Q: What does r2SCAN+rVV10 give for AuRb (Pm3̄m)?
A: The Poisson's ratio (Hill average) is 0.271, the longitudinal speed of sound in a polycrystal is 2.130 km/s, the transverse speed of sound in a polycrystal is 1.194 km/s and the elastic Debye temperature is 123.4 K.

Task: estimate the PW91 result for rock-salt ZrC (Fm3̄m) (biaxially strained by +2.4% in the (110) plane, cell otherwise fixed).
Answer: density of states within about 0.2 eV of the Fermi level 0.158 states/eV per atom and mean Fermi velocity 5.445 10⁵ m/s

Q: What does rev-vdW-DF2 give for Al2TeSe (P-6m2)?
A: The hole mass (harmonic mean over directions) is 0.326 m_e.

Task: estimate the EAM (force field) result for CuCo2Ni (R-3m) (remark: without LO-TO splitting).
Answer: highest zone-center phonon frequency 312 cm⁻¹

Experiment gives ZrO2 (Fm-3m) a = 5.27 Å (cubic fluorite, high-temperature phase) and a density of 5.9 g/cm³ (cubic, stabilised with CaO).
Q: What does PBEsol give for cubic ZrO2 (Fm-3m)?
A: The lattice constant a is 5.054 Å, the density is 6.341 g/cm³, the mean distance to the nearest neighbour is 2.188 Å, the shortest distance from Zr to its first shell of neighbours is 2.188 Å and the longest distance from Zr to its first shell of neighbours is 2.188 Å.

Task: estimate the PBEsol result for AlTi₂La₃O₉ (P4/mmm).
Answer: density 6.551 g/cm³, mean distance to the nearest neighbour 2.070 Å, lattice constant a 3.864 Å, lattice constant c 11.60 Å and mean distance from the Al site to its 6 nearest neighbours 1.903 Å

Task: estimate the LDA result for WMoSe4 (P-6m2).
Answer: elastic constant C33 53.50 GPa, elastic constant C44 21.52 GPa and Poisson's ratio (Hill average) 0.194

Task: estimate the PET-OMat-S (machine-learned potential) result for AgCuAl3 (P2/m) (+1% uniaxial strain along [100]).
Answer: volume 17 Å³ per atom

Q: What does MACE-MPA-0 (machine-learned potential) give for Ge9Si (R3m) (-2% uniaxial strain along [11-20])?
A: The volume is 23 Å³ per atom.

Task: estimate the LDA result for GaInS₃ (Cm) (keeping the InGaSe₃ lattice) (remark: doubtful: the gap is so narrow that the bands may be inverted).
Answer: hole mass (harmonic mean over directions) 1.454 m_e

Task: estimate the optB88-vdW result for ScSbSe₂Te (R3m).
Answer: mean electron effective mass 0.44 electron masses

Task: estimate the rVV10 result for Co₃Hf₃GeSi₂ (P6̄) (keeping the Ti₃Co₃GeSi₂ lattice).
Answer: density of states within about 0.2 eV of the Fermi level 0.639 states/eV per atom

Q: What does PBE give for SbNbTe5 (Pm)?
A: The mean distance from the Sb site to its 6 nearest neighbours is 3.138 Å.

Q: What does MACE-MPA-0 (machine-learned potential) give for Sr2HfRuO6 (C2/m)?
A: The bulk modulus is 157 GPa.

Task: estimate the PBE result for Mg₂Cd₃S₄Se (R3m).
Answer: mean electron effective mass 0.17 electron masses

Q: What does LDA give for HfAl₂BaO₆ (P4/mmm)?
A: The calculated smallest direct gap is 2.484 eV.